formula  case  method  remark  quadrupole coupling C_Q of ¹⁷O [MHz]
amorphous InGaZnO4 (cooled at 3 K/ps)  O atom (bonded to 1 In, 1 Ga and 1 Zn; 3.74 Å from the defect) at an O vacancy holding one H (charge +1; as H on metal; the missing O was bonded to 2 Ga and 2 Zn; nearest metals Zn at 1.6 Å, Zn at 2.2 Å, Ga at 2.3 Å, Ga at 2.6 Å and Ga at 3.5 Å)  LAK on r²SCAN geometries  such values missed their lab check; a learned potential made the glass  4.58